First-principles data

## KBrCl₂ (space group P6₃/mmc, no. 194)
LDA results
computed smallest direct gap: 2.065 eV